[PBEsol] spinel Mg2GeO4, P = 2.5 GPa (remark: doubtful): hole conductivity effective mass (directional harmonic mean) = 0.899 m₀
[PBEsol+DMFT] LiVPO (Pmma): maximum long-time d-shell magnetic moment in the paramagnetic phase = 0.663 Bohr magnetons, max. instantaneous d moment = 1.784 Bohr magnetons, quasiparticle mass enhancement = 1.713
[LDA] Ni3Ag2In (C2), P = 20 GPa: average DOS within approximately ±0.2 eV of the Fermi level = 0.661 states/eV per atom
[r²SCAN] RuFe2Al3 (P4/mmm) (remark: doubtful: it relaxed to a cell whose proportions differ from the given one's by over 8%): average DOS within approximately ±0.2 eV of the Fermi level = 0.637 states/eV per atom, spin polarization near the Fermi level = -56.17 %, largest local spin magnetic moment μ_spin = 2.141 Bohr magnetons
[r²SCAN] CdZrN2 (I41/amd): incompressibility = 182 GPa
[MS-B86bl] Ti3SnO (Pm-3m): net magnetization = 0.61 Bohr magnetons per atom
[SevenNet-0 (machine-learned potential)] Fe8Rh3Pt2Ni3 (Amm2) (remark: doubtful: it relaxed to a cell whose proportions differ from the given one's by over 8%): lowest optical-branch frequency at the BZ center (negative for an imaginary mode) = 40.75 cm^-1
[PBEsol+DMFT] BaPdF5 (Immm): maximum long-time d-shell magnetic moment in the paramagnetic phase = 0.875 Bohr magnetons, max. instantaneous d moment = 1.158 Bohr magnetons
[PBEsol+SOC] GaMnIr2 (P4/mmm): net magnetization = 1.00 Bohr magnetons per atom
[PBEsol] Au8In2SnPbSb4 (Cmmm): V/N = 22.8 Å³/atom
[HSE06] Pb6SSeTe4 (Cm), -2% (100) biaxial strain: calculated bandgap = 0.86 eV
[r²SCAN] Ga7N2P5 (I-4m2), +2.25% [001] uniaxial strain, lateral dimensions fixed: average electron effective mass = 0.11 m₀